Calculated properties

We ran r2SCAN + SOC on Bi2SnO5 [Pnma] and found that its energy separation of the spin-split valence bands is 0.00 meV, its linear-in-k valence-band spin-splitting parameter is 0.00 eV Å, its conduction-electron spin splitting is 0.00 meV and its conduction-band spin-splitting coefficient α is 0.00 eV Å. When NiAsP [P213] is calculated with r²SCAN, the abs. cross section per particle volume (small sphere in water, 400–700 nm) is 6.8 μm²/μm³ and the abs. cross section per particle volume (small sphere in water, 700–1350 nm) is 1.9 μm²/μm³. We ran r2SCAN+rVV10 on Hg4Te3S [R3m, No. 160] and found that its E_form is -0.14 eV/atom. When AlFeCoSe4 [P4122, No. 91] is calculated with r²SCAN, the average electron effective mass is 2.30 m_0. We ran r²SCAN on RhWP2 [P63/mmc, No. 194] and found that its density of states at the Fermi level with spin-orbit coupling is 0.43 per eV per atom and its cohesion energy calculated with SO coupling is 5.44 eV/atom. We ran r²SCAN on Mg5CuIn4 [P4/mmm] and found that its mean Bader charge on magnesium atoms is 1.46 e, its mean Bader charge on copper atoms is -1.92 e and its mean Bader charge on indium atoms is -1.35 e. We ran r²SCAN on Pd2TiZr [P21/m, No. 11] and found that its C11 is 219 GPa, its C12 is 125 GPa, its C13 is 121 GPa, its C22 is 244 GPa, its C23 is 109 GPa and its C33 is 169 GPa. We ran r²SCAN on Al12RuMn [Amm2, No. 38] and found that its magnetization M is 0.00 Bohr magnetons per atom. When Al5PdCo2Ti2 [P4/mbm, No. 127] is calculated with r²SCAN, the volume per atom is 14.2 Å3/atom. We ran r²SCAN on VTa2B6 [P6/mmm, No. 191] and found that its R at λ = 450 nm is 50 %, its R at λ = 550 nm is 58 %, its R at λ = 633 nm is 63 % and its R at λ = 650 nm is 63 %. We ran r2SCAN+rVV10 shifted to the HSE06 gap on Bi3TlO4Cl2 [Amm2, No. 38] and found that its refractive index n along [100] at λ = 589 nm is 2.44, its n (E ∥ b, λ = 589 nm) is 2.44 and its nc(589 nm) is 2.37. We ran r²SCAN on Rh2ScGe [I4/mmm, No. 139] and found that its abs. cross section per particle volume (small sphere in water, 400–700 nm) is 13 μm²/μm³ and its abs. cross section per particle volume (small sphere in water, 700–1350 nm) is 4.4 μm²/μm³. We ran r²SCAN on Ga9Cu2Sc3 [Immm, No. 71] and found that its (ρλ)_max (worst transport axis) is 23.9 ×10⁻¹⁶ Ω m². When RbVS2O8 [R-3, No. 148] is calculated with HSE06, the largest absolute integrated magnetization in any V atomic sphere is 1.58 μB. When MnZn3F8 [Cm, No. 8] is calculated with r2SCAN+U shifted to the HSE06 gap, the static index of refraction (electronic only) is 1.46, the electronic part of the relative permittivity (εel) is 2.12, the n(589 nm) is 1.47, the optical anisotropy Δn in the long-wavelength limit is 0.011, the 589 nm birefringence is 0.011 and the constringence is 69. We ran r²SCAN on OsY2Li [Fm-3m, No. 225] and found that its abs. cross section per particle volume (small sphere in water, 400–700 nm) is 20 μm²/μm³ and its abs. cross section per particle volume (small sphere in water, 700–1350 nm) is 7.5 μm²/μm³. When Ga2Nb [Pnma, No. 62] is calculated with r²SCAN, the R at λ = 450 nm is 49 %, the R at λ = 550 nm is 52 %, the R at λ = 633 nm is 50 % and the R at λ = 650 nm is 50 %. We ran r²SCAN on Rh5W [Amm2, No. 38] and found that its volume per atom is 14.0 Å3/atom. When Fe2Pd3Ag [P4/mmm] is calculated with r²SCAN, the density of states at the Fermi level is 0.70 per eV per atom. We ran r²SCAN on Pd9ScLa2 [P4/mmm, No. 123] and found that its bulk modulus K is 129 GPa. When Ce2Fe17C3 [R-3m] is calculated with r2SCAN + SOC, the magnetocrystalline anisotropy K is -0.53 MJ/m³, the magnetic anisotropy energy (MAE) is -0.049 meV per magnetic atom and the spin magnetization is 1.72 T. When CsCr3V2Se8 [C2/m] is calculated with r²SCAN, the average electron effective mass is 1.80 m_0. We ran r2SCAN+U on SrMnC2O6 [R-3, No. 148] and found that its average electron effective mass is 1.40 m_0. We ran r²SCAN on Al3RhMg2 [P63/mmc, No. 194] (remark: metallic, and in good metals electrons carry most of the heat) and found that its electronic contribution to the thermal conductivity at room temperature (Wiedemann–Franz law) is 38 W/mK, its K/G is 1.82, its longitudinal elastic wave velocity (vl) is 6.67 km/s, its shear wave velocity is 3.76 km/s, its average sound speed v_avg is 4.18 km/s, its Debye temperature is 487 K and its theoretical minimum κL is 1.2 W/mK. When BiCa4SbN [I4mm, No. 107] is calculated with r2SCAN+rVV10, the energy width ΔE of the hyperbolic window is 0.00 eV and the mean imaginary part of the interband dielectric function from 800 to 2500 nm is 9.4. When OsOCl2 [Immm] is calculated with r2SCAN+rVV10, the C11 is 160 GPa, the C12 is 19.6 GPa, the C13 is 26.6 GPa, the C22 is 529 GPa, the C23 is 10.7 GPa and the C33 is 30.9 GPa. When ZnBa2Ge2 [C2/m, No. 12] is calculated with r²SCAN, the Re(ε) at 633 nm is 7.7 and the ε2 at 633 nm is 14. When KRhPaS3 [Cmcm] is calculated with r²SCAN, the minimum Rh–S interatomic distance is 2.33 Å, the minimum Pa–S interatomic distance is 2.72 Å and the minimum K–S interatomic distance is 3.21 Å. We ran r²SCAN on Al7Zn5Ca [Imm2, No. 44] and found that its rigidity modulus is 20.1 GPa, its modulus of elasticity is 55.5 GPa, its Poisson's ratio σ is 0.38, its ρ is 4.28 g cm⁻³, its bulk modulus B is 78.3 GPa and its AU is 0.12. We ran r²SCAN on Al3Cu2CoZr2Hf [Amm2, No. 38] and found that its density of states at the Fermi level is 0.69 per eV per atom. When Ra2Te3 [P-1, No. 2] is calculated with r2SCAN+rVV10, the volume per atom is 44.4 Å3/atom. When VAl2GaO6 [R3, No. 146] is calculated with r2SCAN+U, the E_hull is 38 meV per atom and the ρ is 4.89 g cm⁻³.